Calculated properties

## NiPtRu₂ in P4mm
PBEsol results
remark: without LO-TO splitting
highest-frequency Γ mode without LO–TO splitting: 252 cm⁻¹

## RuGe₂ in C2/m, +0.5% uniaxial strain along [100]
PBEsol results
frequency of the lowest Γ-point optical mode (negative values denote imaginary frequencies): 120.5 cm⁻¹

## Cu₂ScLuO₂Te₂ in P4mm
r2SCAN results
remark: doubtful
frequency of the lowest Γ-point optical mode (negative values denote imaginary frequencies): 44.00 cm⁻¹

## Au₃K₃P₂ in R-3m
PBEsol results
elastic stiffness c33: 59.50 GPa
elastic stiffness c44: 10.67 GPa
isotropic Poisson ratio (VRH): 0.339
polycrystalline longitudinal elastic wave velocity v_l: 2.560 km/s
speed of sound (shear waves, polycrystal): 1.265 km/s
elastic Debye temperature θ_D: 142.8 K

## YTeO in Cmce
r2SCAN results
density of states within about 0.4 eV of the Fermi energy: 0.184 states/eV per atom

## B2 RuAl in Pm-3m
WC results
density of states within about 0.4 eV of the Fermi energy: 0.770 states/eV per atom

## tellurium(IV) oxide in C2, +1.5% biaxial strain in the (100) plane
LDA results
theoretical bandgap energy: 3.0 eV
lab value: unstrained TeO2 (amorphous): optical gap 3.79 eV (UV optical absorption)

## Al₂SiGeP₂ in Cm
AFQMC results
cohesive energy of the solid: 4.281 eV per atom

## Zr₂LuN₃ in I4/mmm
r²SCAN+SOC results
E_form: -2.0 eV per atom

## HfRuIBr5 in Cm
PET-MAD-S 1.6+D3(BJ) (machine-learned potential) results
B_0: 17 GPa

## CuNa₅O₄ in C2/m
r²SCAN+D3(BJ) results
average volume per atom: 13 Å^3/atom

## Co₂CaGe₂ in I4/mmm
HSE06 results
frequency of the lowest Γ-point optical mode (negative values denote imaginary frequencies): 164.1 cm⁻¹